HSE06 predicts that Mg replacing Sn (next to 4 Au and 2 Sb) in Au1 Sb2 Sn3 in I4/mmm (1-in-15 replacement) has a DOS near EF (about ±0.4 eV) of 0.390 states/eV per atom.